First-principles data

Crystal	Symmetry	System	Method	Remark	Result
HfZrO4	Pc	Co on Hf's site, polar orthorhombic phase, Hf and Zr in alternate (001) planes, charge 0, spin 5/2, about C1 symmetry	r²SCAN on HSE06 geometries	a lower, rearranged state exists	total spin population on the Co atoms 3.13 electrons; total spin population on the Hf atoms 0.00 electrons; total spin population on the O atoms 1.87 electrons; total spin population on the Zr atoms 0.00 electrons
rutile (titanium dioxide)	-	cobalt on the titanium site, q = +1, S = 1, approximate C1 symmetry	DD-PBE0 on HSE06 geometries	this charge is never the stable one	total spin population on the Co atoms 0.55 electrons; total spin population on the O atoms 1.52 electrons; total spin population on the Ti atoms -0.07 electrons